Calculated properties

Task: estimate the GW (G₀W₀@r2SCAN) result for monoclinic Ga2SSeTe (#8).
Answer: calculated band-gap energy 1.76 eV

Task: estimate the TASK result for the (11-20) surface of trigonal TaAlN2 (#156) (6.2 Å thick layer).
Answer: calculated band-gap energy 1.00 eV

Task: estimate the HSE06 hybrid DFT result for CsBr2F (P4/mmm).
Answer: calculated band-gap energy 3.26 eV

As measured, Zn0.6Mg0.4O (alloy, wurtzite, P63mc) has an optical gap of 4.35 eV (film, 298 K, approximate, excitonic absorption edge, barrier layers, optical transmittance).
Q: What does SCAN+rVV10 give for Mg2Zn3O5 (C2)?
A: The calculated band-gap energy is 2.16 eV.

Q: What does DFT (PBEsol) give for a (11-20)-cut slab of Mg4PtPdGe2 (thickness ≈ 9 Å, Zn substituted for the outermost Mg)?
A: The calculated band-gap energy is 0.00 eV.

Task: estimate the HSE06 hybrid DFT result for triclinic K4H4SeS3 (#1).
Answer: calculated band-gap energy 3.92 eV

Q: What does HSE12s+SOC give for orthorhombic Sr2HfS4 (#55)?
A: The calculated band-gap energy is 2.46 eV.

Q: What does HSE06+D3(BJ) give for monoclinic Hf4PtS10 (#12)?
A: The calculated band-gap energy is 1.94 eV.